First-principles data

At the DFT-LDA level, a Cu dopant on a Pd site in ZrPdIn5 intermetallic in P4/mmm (1 in 4) (remark: doubtful: it includes the strain energy of another functional's geometry) shows a substitutional energy of 1.50 eV.
According to HSEsol, a neutral Cd vacancy (site 4 of 6) in Cd6S4SeTe in P3m1 (36-atom cell) has a calculated maximum bandgap in the neighbourhood of the Fermi energy of 0.875 eV and a calculated energy of the lowest unoccupied state relative to the highest occupied state of 0.000 eV.
At the SG4 level, the (101) facet of Zr4IrPt intermetallic in P4/mcc (8.4 Å film) shows a density of electronic states g(E) within roughly 0.2 eV on either side of the Fermi level of 1.138 states/eV per atom.
At the OFR2 level, a neutral Ti vacancy in TiV2Sn in P42/mmc (32-atom cell) shows a density of electronic states g(E) within roughly 0.4 eV on either side of the Fermi level of 1.288 states/eV per atom.
At the HSE06 hybrid DFT level, neutral Ta on the Al site (site 2 of 2) in ordered AlTa0.5Nb0.5O4 in C2 (24-atom cell, from the pure elements) (remark: doubtful: it includes the strain energy of another functional's geometry) shows a ΔEf of 2.67 eV.
At the r2SCAN meta-GGA level, a Ni dopant on an Ir site in Ir3Sn7 intermetallic in Im-3m (1 in 12) shows a substitutional energy of 1.30 eV.
According to GGA-PBEsol, the (11-20) facet of LiLuSTe in P3m1 (8.2 Å film) has a surface energy per unit area of 0.59 J/m^2.
At the r2SCAN meta-GGA level, a neutral Fe interstitial in ZnFePO5 in P-1 (32-atom cell, from the pure elements) (remark: doubtful) shows a ΔEf of -0.28 eV.
At the HSE06 hybrid DFT level, the (100) facet of ordered In0.2Ga0.8P0.4As0.6 in I-4m2 (6.0 Å film) shows a calculated bandgap energy of 0.82 eV.
According to GGA-PBEsol, an Al dopant on a Ta site in AlB2-type tantalum diboride in P6/mmm (25% Al) has a density of electronic states g(E) within roughly 0.4 eV on either side of the Fermi level of 0.278 states/eV per atom.
According to r2SCAN+rVV10, a sheet of H2P2ZrO6 has an E_vac − E_CBM of 1.94 eV.
According to DFT-LDA, the (010) facet of Sr4Cu2Al3 intermetallic in C2/m (6.0 Å film) has a density of electronic states g(E) within roughly 0.2 eV on either side of the Fermi level of 0.658 states/eV per atom.